First-principles data

Compound	Space group	System	Theory	Remark	Formation energy E_f [eV]
Al5 La1 Rh1	P4/mmm, No. 123	neutral H interstitial (H_{i}), 28-atom simulation cell, with respect to the elemental phases	r²SCAN	-	0.08
Fe2 Ge1 P1 Y1	I4mm, No. 107	neutral Ge on the P site (Ge_{P}), 25-atom simulation cell, with respect to the elemental phases	WC	doubtful: it includes the strain energy of another functional's geometry	1.58
Al1 Ge1 Ta4	I422, No. 97	neutral Ta on the Ge site (Ta_{Ge}), 24-atom simulation cell, with respect to the elemental phases	PBEsol	-	3.49
Se2 Si2 Ti1 Zr1	P4mm, No. 99	neutral Ti vacancy defect (Vac_{Ti}), 48-atom simulation cell, with respect to the elemental phases	HSE06	doubtful: it includes the strain energy of another functional's geometry	4.18
YZrZn4	F-43m	neutral Zn vacancy, 24-atom cell, from the pure elements	LDA	doubtful: it includes the strain energy of another functional's geometry	1.84
In4NAs3	P-4m2	neutral In vacancy (next to 2 N), 32-atom cell, from the pure elements	PBEsol	-	3.14
Ag1 Al6 Ni1 Ti4	Imm2, No. 44	neutral Ni on the Al site (Ni_{Al}) (site 4 of 6), 24-atom simulation cell, with respect to the elemental phases	r2SCAN+rVV10	doubtful: it includes the strain energy of another functional's geometry	0.44
BaSr2Zn	P4mm	neutral Sr vacancy (12-fold site), 32-atom cell, from the pure elements	PBEsol	-	0.90